Computed values

the Wannier-Mott model (on r2SCAN's masses and permittivity) run on olivine-type Mg2SiS4 (Pnma) finished: Wannier-Mott exciton binding energy = 0.197 eV, exciton radius in the hydrogenic Wannier-Mott model = 7.9 Å